Computed values

## SnS-type Pb2STe monolayer, PbS side up and PbTe side down, in a form with no polar shift, on the polar form's lattice
r2SCAN+rVV10 results
remark: not checked against measurements
energy relative to the polar form: 78.39 meV per 4-atom cell